With DFT-r2SCAN, we obtain for Heusler PbPd₂Y a mean Bader basin volume (Y) of 14.5 Å³, a mean Bader basin volume (Pd) of 21.2 Å³ and a mean Bader basin volume (Pb) of 23.2 Å³. Calculations on GdPt2 [Fd-3m] with DFT-r2SCAN yield an electrons per atom (filled shells, Gd 5d) of 2.1, a band centre from the Fermi level (filled shells, Gd 5d) of -3.20 eV, an electrons per atom (filled shells, Gd 4f) of 7.1, a band centre from the Fermi level (filled shells, Gd 4f) of -5.61 eV, an electrons per atom (filled shells, Pt 5d) of 8.9 and a band centre from the Fermi level (filled shells, Pt 5d) of -3.62 eV. With DFT-r2SCAN, we obtain for Ni₆Sc₁₂Si [#204] an electrons per atom (filled shells, Sc 3d) of 1.9, a band centre from the Fermi level (filled shells, Sc 3d) of -1.50 eV, an electrons per atom (filled shells, Ni 3d) of 8.9, a band centre from the Fermi level (filled shells, Ni 3d) of -2.21 eV, an electrons per atom (filled shells, Si 3p) of 3.6 and a band centre from the Fermi level (filled shells, Si 3p) of -2.42 eV. Calculations on SnGa₄Ag [#12] with DFT-r2SCAN yield a width of hyperbolic range of 0.00 eV and a mean interband ε2 from 800 to 2500 nm of 78. With DFT-r2SCAN, we obtain for LaBaON [#160] a calculated band gap of 1.24 eV. With DFT-r2SCAN, we obtain for AuSc₂Si₂ [#12] a resistivity times mean free path along worst axis of 33.1 ×10⁻¹⁶ Ω m². Calculations on TlZnPuS3 [Cmcm] with r²SCAN+rVV10 yield an electron density of states mass of 4.4 m_e, an effective density of conduction states at 300 K of 2.3e+20 per cm³, a distance to the next conduction band of its spin of 0.10 eV, a distance to the conduction bottom of the other spin of 0.98 eV, a hole mass of 1.6 m_e and a hole density of states mass of 1.9 m_e. Calculations on AmIrIn [P-62m] with DFT-r2SCAN yield a magnetic moment of 0.00 μB per atom. With r²SCAN+rVV10, we obtain for PdIBr [#14] a mean Bader charge (Pd) of 0.30 e, a mean Bader charge (I) of 0.02 e and a mean Bader charge (Br) of -0.32 e. Calculations on Ac₅O₁₀Se₂Cl₃ [#12] with DFT-r2SCAN yield a formation energy of -2.84 eV per atom. Calculations on MoLi₂SiN₄ [#82] with DFT-r2SCAN yield a distance to the next valence band of 0.26 eV. Calculations on LaBa₂TlO₅ [#36] with r²SCAN shifted to the HSE06 gap yield a refractive index at 589 nm (along a) of 2.22, a refractive index at 589 nm (along b) of 2.23 and a refractive index at 589 nm (along c) of 2.19. With DFT-r2SCAN, we obtain for PdCoLaAs₂ [#129] a field gradient Vzz (La) of -1.21 ×10²¹ V/m², a field gradient's asymmetry (La) of 0.00, a quadrupole coupling size (La) of 6.03 MHz, a highest NQR line (La) of 1.29 MHz, a field gradient Vzz (Co) of -4.39 ×10²¹ V/m² and a field gradient's asymmetry (Co) of 0.00. Calculations on Ru₅Mg₂GeSi₂ [#127] with DFT-r2SCAN yield a formation energy of -0.38 eV per atom. With DFT-r2SCAN, we obtain for YAuGe [P63mc] an electrons per atom (filled shells, Ge 4p) of 3.3 and a band centre from the Fermi level (filled shells, Ge 4p) of -3.66 eV. Calculations on RuLaPO [#129] with DFT-HSE06 yield a calculated band gap of 0.00 eV. In experiments on it, the band gap is 0 eV (ZrCuSiAs type, a metal, no gap).